| compound | space group | case | theory | remark | isotropic ²⁷Al hyperfine coupling a [MHz] | axial ²⁷Al hyperfine coupling b (A∥ = a + 2b) [MHz] |
|---|---|---|---|---|---|---|
| AlN | - | N(Al), charge +3, spin 1/2, about Cs symmetry, nucleus: Al with 4 N at 1.88 to 1.91 Å, 3.37 Å from the atom with the most spin | r2SCAN on HSE06 geometries | the isotropic part lacks core polarization | 0.58 | 0.62 |
| alpha-Al2O3 | R-3c | Zr on Al's site, charge 0, spin 1/2, about C1 symmetry, nucleus: Al with 6 O at 1.83 to 1.98 Å, 3.64 Å from the atom with the most spin | HSE06 | the isotropic part lacks core polarization | 18.2 | 0.94 |